Computed values

a-InGaZnO4 cooled at a rate of 270 × 10¹² K/s, O atom (bonded to 1 In, 1 Ga and 1 Zn; 3.40 Å from the defect) at an O vacancy holding two H (charge +2; as one H on metal and a hydroxyl; the missing O was bonded to 2 In and 1 Ga; nearest metals Ga at 1.8 Å, In at 2.4 Å, Zn at 2.9 Å, In at 3.0 Å and In at 3.7 Å) by LAK on r²SCAN geometries (remark: such values missed their lab check; a learned potential made the glass; the sign means little, as η is near 1) → electric quadrupole coupling constant C_Q of the O-17 nucleus 3.85 MHz